Simulation summary

Formula & Case & Theory & Remark & ω$_{harm}$ [cm-1] \\
\hline
α-cristobalite SiO$_2$(101) surface with 4.9 single silanol groups per nm² & band of the symmetric N-C stretch of CH3 bonded to N (mixed with the torsion of OH bonded to Si; Si-O stretch of OH bonded to Si; the lower in wavenumber of 2 such; one mode per cell) at the reacting site after the step O-H* + SiMe2(NMe2)2 → O-SiMe(NMe2)2* + CH4, 1.6 nm² surface cell & DFT (PBEsol) & such values missed their lab check in r2SCAN+rVV10; the product may have lower forms & 945 \\